Calculated properties

At the rev-vdW-DF2 level, atomic sulfur adsorbed on the Al–Ru-terminated (110) surface of RuAl (S coverage 1.3 atoms/nm², lowest-energy site) shows a height h of S above the top atoms of the bare surface of 1.67 Å, a distance between S and the closest Ru atom of 2.29 Å, a distance between S and the closest Al atom of 2.38 Å and an AIM atomic charge q_S of -0.73 e.